DFT results

Compound	Symmetry	Theory	Remark	Result
MoSb2O6	#42	r2SCAN+rVV10	-	shear modulus 39 GPa; elastic modulus 94 GPa
Ni2CuO4(100) surface	#227	PET-MAD, on structures that it relaxed and DFT didn't	on (100), next to Ni and O	activation energy for dissociative chemisorption of H2(g) (ML potential energies and geometries) 0.68 eV; transition-state energy ETS for dissociative adsorption of H2 (ML force field for both relaxation and energies) 0.68 eV; H2 dissociation final-state energy EFS (adjacent fragments, ML potential energies and geometries) -0.16 eV
TiHf2Si2(100) surface	#127	DFT-PBEsol	-	E_vac − EF 3.89 eV
Ru2La3B2N3	#139	DFT-r2SCAN	-	crystallographic density Dx 7.60 g/cm^3; energy relative to the most stable decomposition products 12 meV per atom; cohesion energy 6.25 eV per atom; total DOS at the Fermi energy 0.34 per eV per atom
CuDySi(10-12) surface	#194	DFT-r2SCAN	on (10−12), N next to Cu and Dy, H to Dy and Si	r2SCAN energy of NH3 fragments coadsorbed on neighboring sites -1.81 eV
ScNaP2O7	#14	DFT-HSE06	-	calculated Eg (direct) 7.20 eV
Rb2GeF6	P-3m1	DFT-r2SCAN	-	calculated bandgap energy 7.25 eV
TcIn36Te17Se18	#156	DFT-HSE06	-	calculated bandgap energy 0.69 eV
ordered Mg0.25Zn0.75S(100) surface	#215	the study of adsorption in HSE06 (starting from r2SCAN's structures)	-	ΔE_H* (HSE06) 1.38 eV
AlCoSi	#11	DFT-r2SCAN	-	magnetic moment per atom 0.00 μ_B/atom
Ge32PSe31	#221	DFT-r2SCAN	-	mean atomic volume 22.0 Å^3/atom
Y12Si5S28	#1	DFT-r2SCAN	-	shear modulus 34 GPa; elastic modulus 88 GPa
CuBC4N4(110) surface	#215	DFT-r2SCAN	-	r2SCAN molecular adsorption energy of H2 -0.11 eV
Pd2CaGe2	#139	DFT-r2SCAN	-	crystallographic density Dx 7.05 g/cm^3; energy relative to the most stable decomposition products -26 meV per atom; cohesion energy 4.34 eV per atom; total DOS at the Fermi energy 0.50 per eV per atom
Ir4LaGe6	#121	RPBE	+3.04 eV on another face	energy of adsorption of OOH (GGA-RPBE) 2.33 eV
CaMg2Sb2	P-3m1	DFT-HSE06	-	calculated Eg (direct) 2.08 eV; calculated fundamental gap including spin–orbit effects 1.17 eV